Simulation summary

Calculations on ZrSiS₄ (P2/m) with LDA (remark: doubtful: it includes the strain energy of another functional's geometry) yield a mixing energy relative to SiS₂ and ZrS₂ in the P3̄m1 structure of 133.5 meV atom⁻¹.